| compound | theory | remark | reaction energy with each species adsorbed separately [eV] |
|---|---|---|---|
| surface reaction CHCHC(CC)CHCHCC(ads) + O(ads) → CCHC(CC)CHCHCC(ads) + OH(ads) on Ru(0001) | RPBE//rev-vdW-DF2 | not checked against measurements | 0.39 |
| the reaction MoO(CH2CHCH2)* → MoO* + CH2CHCH2* on Mo(321) | r²SCAN+rVV10//rev-vdW-DF2 | this method puts whole depositions too far uphill | -0.38 |